With DFT (r2SCAN), we obtain for a substitutional Sb impurity at the Se site (site 3 of 4) in Hf1 Se8 Ta1 Zr2 in P2/m (1 out of 16) (remark: doubtful: it includes the strain energy of another functional's geometry) a substitution energy of 1.80 eV.